Simulation summary

[r2SCAN meta-GGA] TaAl3 [I4/mmm], D022 structure, in compression along [001], other stresses relaxed: transverse strain (perpendicular to the load and to [100], at 12% compressive strain) = 3.5 %, transverse strain (perpendicular to the load and to [100], at 14% compressive strain) = 4.7 %, transverse strain (perpendicular to the load and to [100], at 15% compressive strain) = 5.4 %, transverse strain (perpendicular to the load and to [100], at 16% compressive strain) = 6.2 %
[r2SCAN meta-GGA] gallium phosphide [P6_3mc, No. 186], wurtzite-type, stretched along [0001] with transverse and shear stresses relaxed to zero: transverse strain (along [2-1-10], at 1% tensile strain) = -0.2 %, transverse strain (along [2-1-10], at 2.5% tensile strain) = -0.4 %, transverse strain (along [2-1-10], at 5% tensile strain) = -0.6 %, transverse strain (along [2-1-10], at 7.5% tensile strain) = -0.9 %, transverse strain (along [2-1-10], at 10% tensile strain) = -1.0 %, transverse strain (along [2-1-10], at 12.5% tensile strain) = -1.1 %
[r2SCAN meta-GGA] InP [F-43m], ordered alloy with C on 1 of 8 In sites, neutral In7CP8 cell of symmetry R3m, in tension along [111], other stresses relaxed (remark: the cell distorts with no load, and only one orientation of that was followed): transverse strain (along [1-10], at 15% tensile strain) = -2.0 %, transverse strain (along [1-10], at 16.7% tensile strain) = -1.9 %, transverse strain (along [1-10], at 17.5% tensile strain) = -1.8 %, transverse strain (along [1-10], at 18.1% tensile strain) = -1.8 %
[r2SCAN meta-GGA] ruthenium dioxide [P4_2/mnm, No. 136], rutile structure, uniaxial tensile stress along [001]: transverse strain (perpendicular to the load and to [100], at 1% tensile strain) = -0.3 %, transverse strain (perpendicular to the load and to [100], at 2.5% tensile strain) = -0.8 %, transverse strain (perpendicular to the load and to [100], at 5% tensile strain) = -1.5 %, transverse strain (perpendicular to the load and to [100], at 7.5% tensile strain) = -2.1 %, transverse strain (perpendicular to the load and to [100], at 10% tensile strain) = -2.6 %, transverse strain (perpendicular to the load and to [100], at 12.5% tensile strain) = -3.1 %
[r2SCAN meta-GGA] niobium nitride [Fm-3m, No. 225], tensile loading in the [210] direction, uniaxial stress state (remark: in r2SCAN the structure is unstable, or nearly so, even before it's strained): transverse strain (along [001], at 1% tensile strain) = -0.1 %, transverse strain (along [001], at 2.5% tensile strain) = -0.3 %, transverse strain (along [001], at 3.8% tensile strain) = -0.4 %, transverse strain (along [001], at 4.4% tensile strain) = -0.5 %, transverse strain (along [001], at 5% tensile strain) = -0.6 %, transverse strain (along [001], at 6.2% tensile strain) = -0.9 %
[r2SCAN meta-GGA] titanium nitride [Fm-3m, No. 225], ordered Zr-for-Ti substitution (1 per 8 Ti sites), neutral Ti7ZrN8 cell of symmetry Fm-3m, in tension along [100], other stresses relaxed: transverse strain (perpendicular to the load and to [010], at 1% tensile strain) = -0.2 %, transverse strain (perpendicular to the load and to [010], at 2.5% tensile strain) = -0.4 %, transverse strain (perpendicular to the load and to [010], at 5% tensile strain) = -0.8 %, transverse strain (perpendicular to the load and to [010], at 7.5% tensile strain) = -1.2 %, transverse strain (perpendicular to the load and to [010], at 10% tensile strain) = -1.5 %, transverse strain (perpendicular to the load and to [010], at 12.5% tensile strain) = -1.8 %
[r2SCAN meta-GGA] tantalum carbide [Fm-3m, No. 225], tensile loading in the [110] direction, uniaxial stress state: transverse strain (perpendicular to the load and to [001], at 1% tensile strain) = -0.4 %, transverse strain (perpendicular to the load and to [001], at 2.5% tensile strain) = -0.9 %, transverse strain (perpendicular to the load and to [001], at 5% tensile strain) = -1.7 %, transverse strain (perpendicular to the load and to [001], at 7.5% tensile strain) = -2.4 %
[r2SCAN meta-GGA] Cu [Fm-3m], ordered alloy with Sc on 1 of 16 Cu sites, neutral Cu15Sc cell of symmetry Im-3m, in tension along [110], other stresses relaxed: transverse strain (perpendicular to the load and to [001], at 1% tensile strain) = 0.2 %, transverse strain (perpendicular to the load and to [001], at 2.5% tensile strain) = 0.5 %, transverse strain (perpendicular to the load and to [001], at 3.8% tensile strain) = 0.7 %, transverse strain (perpendicular to the load and to [001], at 4.4% tensile strain) = 0.9 %, transverse strain (perpendicular to the load and to [001], at 5% tensile strain) = 1.1 %, transverse strain (perpendicular to the load and to [001], at 6.2% tensile strain) = 1.5 %
[r2SCAN meta-GGA] Ti2AlN [P6_3/mmc, No. 194], MAX phase, tensile loading along [10-10] under uniaxial-stress conditions: transverse strain (perpendicular to the load and to [-12-10], at 15% tensile strain) = -3.9 %, transverse strain (perpendicular to the load and to [-12-10], at 17.5% tensile strain) = -4.4 %, transverse strain (perpendicular to the load and to [-12-10], at 20% tensile strain) = -5.0 %, transverse strain (perpendicular to the load and to [-12-10], at 22.5% tensile strain) = -5.5 %, transverse strain (perpendicular to the load and to [-12-10], at 25% tensile strain) = -6.0 %, transverse strain (perpendicular to the load and to [-12-10], at 27.5% tensile strain) = -6.6 %
[r2SCAN meta-GGA] gallium antimonide [F-43m, No. 216], tensile loading in the [100] direction, uniaxial stress state: transverse strain (along [010], at 1% tensile strain) = -0.3 %, transverse strain (along [010], at 2.5% tensile strain) = -0.7 %, transverse strain (along [010], at 5% tensile strain) = -1.3 %, transverse strain (along [010], at 7.5% tensile strain) = -1.9 %, transverse strain (along [010], at 10% tensile strain) = -2.4 %, transverse strain (along [010], at 12.5% tensile strain) = -2.8 %
[r2SCAN meta-GGA] platinum [Fm-3m, No. 225], tensile loading in the [100] direction, uniaxial stress state (remark: a lower, probably false magnetic state was set aside; past the first instability in r2SCAN): transverse strain (perpendicular to the load and to [010], at 7.5% tensile strain) = -2.7 %, transverse strain (perpendicular to the load and to [010], at 10% tensile strain) = -3.3 %, transverse strain (perpendicular to the load and to [010], at 12.5% tensile strain) = -3.9 %, transverse strain (perpendicular to the load and to [010], at 15% tensile strain) = -4.4 %, transverse strain (perpendicular to the load and to [010], at 17.5% tensile strain) = -4.8 %, transverse strain (perpendicular to the load and to [010], at 20% tensile strain) = -5.2 %
[r2SCAN meta-GGA] cadmium telluride [F-43m, No. 216], tensile loading in the [210] direction, uniaxial stress state: transverse strain (along [001], at 1% tensile strain) = -0.5 %, transverse strain (along [001], at 2.5% tensile strain) = -1.4 %, transverse strain (along [001], at 5% tensile strain) = -2.9 %, transverse strain (along [001], at 7.5% tensile strain) = -4.4 %, transverse strain (along [001], at 10% tensile strain) = -6.1 %, transverse strain (along [001], at 12.5% tensile strain) = -8.1 %
[r2SCAN meta-GGA] Al3Sc [Pm-3m], L12 structure, in compression along [111], other stresses relaxed: transverse strain (along [1-10], at 12% compressive strain) = 3.2 %
[r2SCAN meta-GGA] Mo3Al [Pm-3n, No. 223], Cr3Si-type, uniaxial tension along [111], other stress components relaxed: transverse strain (along [1-10], at 15% tensile strain) = -3.6 %, transverse strain (along [1-10], at 17.5% tensile strain) = -4.1 %, transverse strain (along [1-10], at 20% tensile strain) = -4.7 %, transverse strain (along [1-10], at 22.5% tensile strain) = -5.2 %, transverse strain (along [1-10], at 25% tensile strain) = -5.8 %
[r2SCAN meta-GGA] titanium aluminide [P4/mmm, No. 123], L10, [001] uniaxial tension superposed on 2 GPa hydrostatic tension, other stresses relaxed, stress and strain zeroed at the hydrostatic state: transverse strain (perpendicular to the load and to [100], at 1% tensile strain) = -0.3 %, transverse strain (perpendicular to the load and to [100], at 2.5% tensile strain) = -0.7 %
[r2SCAN meta-GGA] FeAl [Pm-3m], in tension along [111], other stresses relaxed (remark: a lower, probably false magnetic state was set aside; run without spin, though a magnetic state lies lower at the highest stress): transverse strain (perpendicular to the load and to [1-10], at 1% tensile strain) = -0.2 %, transverse strain (perpendicular to the load and to [1-10], at 2.5% tensile strain) = -0.5 %, transverse strain (perpendicular to the load and to [1-10], at 5% tensile strain) = -0.9 %, transverse strain (perpendicular to the load and to [1-10], at 7.5% tensile strain) = -1.3 %, transverse strain (perpendicular to the load and to [1-10], at 10% tensile strain) = -1.8 %, transverse strain (perpendicular to the load and to [1-10], at 12.5% tensile strain) = -2.3 %
[r2SCAN meta-GGA] silicon carbide [F-43m, No. 216], pulled along [100] under a steady isostatic pressure of 8 GPa, otherwise free to deform, stress and strain zeroed after pressurization: transverse strain (along [010], at 15% tensile strain) = -2.6 %, transverse strain (along [010], at 17.5% tensile strain) = -2.7 %, transverse strain (along [010], at 20% tensile strain) = -2.8 %, transverse strain (along [010], at 22.5% tensile strain) = -2.9 %, transverse strain (along [010], at 25% tensile strain) = -2.9 %, transverse strain (along [010], at 27.5% tensile strain) = -2.8 %
[r2SCAN meta-GGA] hafnium nitride [Fm-3m, No. 225], tensile loading in the [110] direction, uniaxial stress state (remark: past the first instability in r2SCAN): transverse strain (perpendicular to the load and to [001], at 20% tensile strain) = -5.1 %, transverse strain (perpendicular to the load and to [001], at 22.5% tensile strain) = -5.4 %, transverse strain (perpendicular to the load and to [001], at 25% tensile strain) = -5.7 %, transverse strain (perpendicular to the load and to [001], at 27.5% tensile strain) = -5.9 %, transverse strain (perpendicular to the load and to [001], at 30% tensile strain) = -6.0 %, transverse strain (perpendicular to the load and to [001], at 32.5% tensile strain) = -6.0 %
[r2SCAN meta-GGA] boron arsenide [F-43m, No. 216], pulled along [100] under a steady isostatic pressure of 4 GPa, otherwise free to deform, stress and strain zeroed after pressurization: transverse strain (along [010], at 15% tensile strain) = -1.7 %, transverse strain (along [010], at 17.5% tensile strain) = -1.8 %, transverse strain (along [010], at 20% tensile strain) = -1.8 %, transverse strain (along [010], at 22.5% tensile strain) = -1.8 %, transverse strain (along [010], at 25% tensile strain) = -1.7 %, transverse strain (along [010], at 27.5% tensile strain) = -1.7 %
[r2SCAN meta-GGA] CuZn [Pm-3m, No. 221], tensile loading in the [100] direction, uniaxial stress state: transverse strain (along [010], at 7.5% tensile strain) = -3.5 %
[r2SCAN meta-GGA] indium arsenide [F-43m, No. 216], pulled along [100] under a steady isostatic pressure of 4 GPa, otherwise free to deform, stress and strain zeroed after pressurization (remark: past the first instability in r2SCAN): transverse strain (perpendicular to the load and to [010], at 22.5% tensile strain) = -6.7 %, transverse strain (perpendicular to the load and to [010], at 25% tensile strain) = -7.3 %, transverse strain (perpendicular to the load and to [010], at 27.5% tensile strain) = -8.0 %, transverse strain (perpendicular to the load and to [010], at 30% tensile strain) = -8.9 %, transverse strain (perpendicular to the load and to [010], at 32.5% tensile strain) = -9.8 %, transverse strain (perpendicular to the load and to [010], at 35% tensile strain) = -11.2 %
[r2SCAN meta-GGA] InN [P63mc], wurtzite structure, in tension along [0001], other stresses relaxed: transverse strain (perpendicular to the load and to [2-1-10], at 1% tensile strain) = -0.3 %, transverse strain (perpendicular to the load and to [2-1-10], at 2.5% tensile strain) = -0.7 %, transverse strain (perpendicular to the load and to [2-1-10], at 5% tensile strain) = -1.2 %, transverse strain (perpendicular to the load and to [2-1-10], at 7.5% tensile strain) = -1.7 %, transverse strain (perpendicular to the load and to [2-1-10], at 10% tensile strain) = -2.1 %, transverse strain (perpendicular to the load and to [2-1-10], at 12.5% tensile strain) = -2.3 %
[r2SCAN meta-GGA] CuBe [Pm-3m], in tension along [110], other stresses relaxed: transverse strain (perpendicular to the load and to [001], at 1% tensile strain) = 0.2 %, transverse strain (perpendicular to the load and to [001], at 2.5% tensile strain) = 0.5 %, transverse strain (perpendicular to the load and to [001], at 5% tensile strain) = 1.0 %
[r2SCAN meta-GGA] iridium oxide [P4_2/mnm, No. 136], rutile structure, uniaxial tensile stress along [001] (remark: run without spin, though a magnetic state lies lower at the highest stress; past the first instability in r2SCAN): transverse strain (perpendicular to the load and to [100], at 15% tensile strain) = -3.1 %, transverse strain (perpendicular to the load and to [100], at 17.5% tensile strain) = -3.5 %, transverse strain (perpendicular to the load and to [100], at 20% tensile strain) = -3.9 %
[r2SCAN meta-GGA] tungsten [Im-3m, No. 229], ordered Ru-for-W substitution (1 per 16 W sites), uncharged W15Ru ordered cell, symmetry Pm-3m, pulled along [100] under uniaxial stress: transverse strain (along [010], at 13.4% tensile strain) = -4.1 %, transverse strain (along [010], at 15% tensile strain) = -4.7 %, transverse strain (along [010], at 17.5% tensile strain) = -5.8 %
[r2SCAN meta-GGA] copper dialuminide [I4/mcm, No. 140], C16 phase, under uniaxial tensile stress along [100]: transverse strain (perpendicular to the load and to [010], at 1% tensile strain) = -0.2 %, transverse strain (perpendicular to the load and to [010], at 2.5% tensile strain) = -0.5 %, transverse strain (perpendicular to the load and to [010], at 5% tensile strain) = -0.9 %, transverse strain (perpendicular to the load and to [010], at 7.5% tensile strain) = -1.2 %, transverse strain (perpendicular to the load and to [010], at 8.1% tensile strain) = -1.1 %, transverse strain (perpendicular to the load and to [010], at 8.8% tensile strain) = -1.1 %
[r2SCAN meta-GGA] cobalt aluminide [Pm-3m, No. 221], pulled along [111] under a steady isostatic pressure of 8 GPa, otherwise free to deform, stress and strain zeroed after pressurization (remark: run without spin, though a magnetic state lies lower at the highest stress): transverse strain (perpendicular to the load and to [1-10], at 30% tensile strain) = -5.7 %, transverse strain (perpendicular to the load and to [1-10], at 32.5% tensile strain) = -6.2 %
[r²SCAN+rVV10] antimony telluride [R-3m, No. 166], tetradymite structure, uniaxial tension along [10-10], other stresses relaxed (remark: past the first instability in r2SCAN+rVV10): transverse strain (along [-12-10], at 7.5% tensile strain) = -1.4 %, transverse strain (along [-12-10], at 10% tensile strain) = -1.9 %, transverse strain (along [-12-10], at 11.2% tensile strain) = -2.4 %, transverse strain (along [-12-10], at 12.5% tensile strain) = -2.7 %, transverse strain (along [-12-10], at 15% tensile strain) = -3.2 %, transverse strain (along [-12-10], at 17.5% tensile strain) = -3.5 %